unsupported (010) nanosheet comprising 6 cationic layers of orthorhombic Pca21-ZrO2, polar c axis, coverage of 2 HF per 27 Å² on each face; r²SCAN+rVV10 (remark: not checked against measurements); surface stress σs parallel to the 5.08 Å side of the cell (+ tensile, − compressive) -0.81 N/m; in-plane surface stress normal to the 5.08 Å lattice vector (positive = tensile) -0.13 N/m; absolute value of the shear surface stress τxy with x parallel to the 5.08 Å lattice vector 0.00 N/m